Simulation summary

- orthorhombic ordered Ga0.5Al0.5P0.5As0.5 (Pmm2, orthorhombic): PET-OMAD-S (machine-learned potential) average volume per atom 21.5 Å3/atom
- Ga3NPAs (Cm), -0.5% biaxial strain in the (001) plane: PBEsol average volume per atom 17.4 Å3/atom
- zinc-blende AlP (F-43m): PBEsol average volume per atom 20.5 Å3/atom
- cubic CsSnBr3 (Pm-3m, cubic), under uniaxial strain of -2% in the [110] direction: PET-OMat-S (machine-learned potential) average volume per atom 40.9 Å3/atom
- CdHgSeTe (P3m1): r²SCAN average volume per atom 32.3 Å3/atom
- Pb4S2SeTe (P3m1): LDA average volume per atom 34.1 Å3/atom
- Ge2Si3 (C2/m), -2.4% biaxial strain in the (001) plane: PBEsol average volume per atom 20.5 Å3/atom
- rhombohedral Be3 Hg1 S2 Te2 (R3m, rhombohedral): MACE-MPA-0 (machine-learned potential) average volume per atom 21.7 Å3/atom
- TiSiO4 (P-6m2): LDA average volume per atom 20.2 Å3/atom
- Hg3S2Se (C2): r2SCAN+rVV10 average volume per atom 24.9 Å3/atom
- orthorhombic In5 N8 Y3 (Cmm2, orthorhombic), -1.2% (001) biaxial strain: PET-OMAD-S (machine-learned potential) average volume per atom 13.0 Å3/atom
- monoclinic ordered Ge0.5Si2.5N4 (Pm, monoclinic), +1.5% (001) biaxial strain: GFN1-xTB (tight binding) average volume per atom 11.8 Å3/atom